DFT results

With rev-vdW-DF2, we obtain for an adatom of O on free-standing monolayer WSe2 (2H) under 2% biaxial compression (remark: the same atoms are lower as another defect; not checked against measurements) a binding energy of the free neutral atom to the sheet (positive if bound) of 2.68 eV.
Calculations on H adatom on free-standing monolayer 2H-MoS2 with r²SCAN+rVV10 (remark: not checked against measurements) yield a binding energy of the free neutral atom to the sheet (positive if bound) of 0.76 eV.
With hybrid DFT (HSE06), we obtain for an adatom of Na on free-standing monolayer InSe (remark: depends on the cell's size; not checked against measurements) a binding energy of the free neutral atom to the sheet (positive if bound) of 1.32 eV.
With hybrid DFT (HSE06), we obtain for the S interstitial embedded within the layer of free-standing single-layer Janus 2H-WSSe (remark: the same atoms are lower as another defect; not checked against measurements) a binding energy of the free neutral atom to the sheet (positive if bound) of -2.69 eV.
Calculations on Te adatom on free-standing monolayer 2H-MoTe2 with rev-vdW-DF2 (remark: not checked against measurements) yield a binding energy of the free neutral atom to the sheet (positive if bound) of 1.48 eV.
With rev-vdW-DF2, we obtain for O adatom on freestanding monolayer 1T-SnSe2 (remark: the same atoms are lower as another defect; not checked against measurements) a binding energy of the free neutral atom to the sheet (positive if bound) of 3.95 eV.
With r²SCAN+rVV10, we obtain for interstitial Cr inside the layer in free-standing monolayer 2H-WS2 (remark: the same atoms are lower as another defect; not checked against measurements) a binding energy of the free neutral atom to the sheet (positive if bound) of -1.09 eV.
Calculations on the O adatom on free-standing penta-PdSe2 monolayer with rev-vdW-DF2 (remark: not checked against measurements) yield a binding energy of the free neutral atom to the sheet (positive if bound) of 3.52 eV.